Computed values

Task: estimate the PBE0-D3(BJ) result for the gas-phase reaction GeHF3 → GeF3 + H.
Answer: reactant Ge-H distance to the leaving group 1.507 Å, cumulative Wiberg-Mayer bond order of the leaving ligand to the remaining fragment 0.88, inverse compliance constant of the breaking bond 300 N/m, Bader charge of the leaving ligand in the reactant -0.26 e and De (frozen fragment geometries) 361 kJ mol⁻¹